Simulation summary

- isolated neutral Sc–Zr atom pair, energies in the center-of-mass system, collision at zero impact parameter, lowest state found: scalar-relativistic CCSD(T) (remark: not checked against measurements) distance of closest approach (at 1 eV) 1.850 Å, distance of closest approach (at 3 eV) 1.747 Å, distance of closest approach (at 10 eV) 1.550 Å, distance of closest approach (at 30 eV) 1.326 Å, distance of closest approach (at 100 eV) 1.051 Å, distance of closest approach (at 300 eV) 0.812 Å
- isolated neutral Kr–Au atom pair, energies in the center-of-mass system, collision at zero impact parameter, lowest state found: scalar-relativistic ωB97M-V (remark: not checked against measurements) distance of closest approach (at 1000 eV) 0.707 Å, distance of closest approach (at 3000 eV) 0.517 Å
- isolated neutral Cu–Ir atom pair, energies in the center-of-mass system, collision at zero impact parameter, lowest state found: scalar-relativistic PBE0 (remark: not checked against measurements; lacks spin-orbit coupling, which matters here) distance of closest approach (at 1 eV) 1.813 Å, distance of closest approach (at 3 eV) 1.724 Å, distance of closest approach (at 10 eV) 1.552 Å, distance of closest approach (at 30 eV) 1.338 Å, distance of closest approach (at 100 eV) 1.090 Å
- isolated neutral N–S atom pair, energies in the center-of-mass system, collision at zero impact parameter, lowest state found: scalar-relativistic CCSD(T) (remark: not checked against measurements) distance of closest approach (at 1000 eV) 0.3175 Å, distance of closest approach (at 3000 eV) 0.1875 Å
- isolated neutral Ru–Tl atom pair, energies in the center-of-mass system, collision at zero impact parameter, lowest state found: scalar-relativistic MP2 (remark: not checked against measurements; lacks spin-orbit coupling, which matters here) distance of closest approach (at 1 eV) 2.036 Å, distance of closest approach (at 100 eV) 1.247 Å
- isolated neutral As–Sb atom pair, energies in the center-of-mass system, collision at zero impact parameter, lowest state found: scalar-relativistic Hartree-Fock (remark: not checked against measurements) distance of closest approach (at 1000 eV) 0.662 Å, distance of closest approach (at 3000 eV) 0.4686 Å
- an isolated pair of neutral Ne and Mg atoms, lowest electronic state found, head-on collision, by centre-of-mass energy: scalar-relativistic Hartree-Fock (remark: not checked against measurements) distance of closest approach (at 1 eV) 1.981 Å, distance of closest approach (at 3 eV) 1.544 Å, distance of closest approach (at 10 eV) 1.247 Å, distance of closest approach (at 30 eV) 1.020 Å, distance of closest approach (at 100 eV) 0.782 Å, distance of closest approach (at 300 eV) 0.515 Å
- isolated neutral Be–I atom pair, energies in the center-of-mass system, collision at zero impact parameter, lowest state found: scalar-relativistic Hartree-Fock (remark: not checked against measurements) distance of closest approach (at 1000 eV) 0.3789 Å, distance of closest approach (at 3000 eV) 0.2354 Å
- isolated neutral Ar–Ta atom pair, energies in the center-of-mass system, collision at zero impact parameter, lowest state found: scalar-relativistic Hartree-Fock (remark: not checked against measurements) distance of closest approach (at 300 eV) 0.838 Å, distance of closest approach (at 1000 eV) 0.595 Å, distance of closest approach (at 3000 eV) 0.4223 Å
- isolated neutral S–Cd atom pair, energies in the center-of-mass system, collision at zero impact parameter, lowest state found: scalar-relativistic PBE0 (remark: not checked against measurements) distance of closest approach (at 1 eV) 1.840 Å, distance of closest approach (at 3 eV) 1.729 Å, distance of closest approach (at 10 eV) 1.536 Å, distance of closest approach (at 30 eV) 1.300 Å, distance of closest approach (at 100 eV) 1.024 Å, distance of closest approach (at 300 eV) 0.798 Å
- isolated neutral Cr–Se atom pair, energies in the center-of-mass system, collision at zero impact parameter, lowest state found: scalar-relativistic LDA (remark: not checked against measurements) distance of closest approach (at 1 eV) 1.655 Å, distance of closest approach (at 3 eV) 1.593 Å, distance of closest approach (at 10 eV) 1.453 Å, distance of closest approach (at 30 eV) 1.263 Å, distance of closest approach (at 100 eV) 1.011 Å, distance of closest approach (at 300 eV) 0.783 Å
- isolated neutral Si–Ga atom pair, energies in the center-of-mass system, collision at zero impact parameter, lowest state found: scalar-relativistic MP2 (remark: not checked against measurements) distance of closest approach (at 3000 eV) 0.3152 Å